DFT results

TiSi2 [Fddd], C54 structure, axes b < a < c, in compression along [100], other stresses relaxed
functional: PBEsol
remark: not checked against measurements; in r2SCAN an instability sets in before the peak; the crystal gives way abruptly
theoretical compressive strength at the first true-stress peak: 76.8 GPa
compressive strain (L0 − L)/L0 at the stress peak: 14.5 %